DFT results

r2SCAN predicts that N at the coincidence interface of Rh(111) with N-terminated wurtzite AlN(000-1) (one solute atom per 0.75 nm², matched at 4:3 surface cells, rotated by 30°, AlN strained by -0.1% and -0.1%) (remark: not checked against measurements; an idealized interface, with no sites tried inside the AlN) has a minimum segregation energy over all sites, relative to an interstitial site in bulk Rh (negative if bound) of -0.63 eV.